{"compound": "Ti6GaSn", "space_group": "Amm2", "method": "DFT (r2SCAN)", "volume [Å³/atom]": 17.2}
{"compound": "tetragonal Sr2Ag3Ga4Al", "space_group": "P-4m2", "method": "DFT (r2SCAN)", "volume [Å³/atom]": 21.6}
{"compound": "Sr2CoScPO3", "space_group": "P4/nmm", "method": "DFT (r2SCAN)", "volume [Å³/atom]": 15.4}
{"compound": "monoclinic Na2Cr2TaSe6", "space_group": "C2/m", "method": "DFT (r2SCAN)", "volume [Å³/atom]": 22.9}
{"compound": "CaEu2NbO6", "space_group": "P21/c", "method": "DFT (r2SCAN)", "volume [Å³/atom]": 13.6}
{"compound": "Sr3CaV4O12", "space_group": "P2/m", "method": "r²SCAN+U", "volume [Å³/atom]": 11.3}
{"compound": "monoclinic CaCrAs2O7", "space_group": "P2_1/c", "method": "r²SCAN+U", "volume [Å³/atom]": 13.4}
{"compound": "tetragonal VAu6In", "space_group": "P4/mmm", "method": "DFT (r2SCAN)", "volume [Å³/atom]": 17.8}
{"compound": "monoclinic Y2Pd3Ag2", "space_group": "C2/m", "method": "DFT (r2SCAN)", "volume [Å³/atom]": 19.7}
{"compound": "tetragonal Ba4CrAs4", "space_group": "P4_2/nmc", "method": "r²SCAN+rVV10", "volume [Å³/atom]": 33.3}
{"compound": "CoAuS2", "space_group": "P2/c", "method": "DFT (r2SCAN)", "volume [Å³/atom]": 16.6}
{"compound": "YRh2Si", "space_group": "P63/mmc", "method": "DFT (r2SCAN)", "volume [Å³/atom]": 16.5}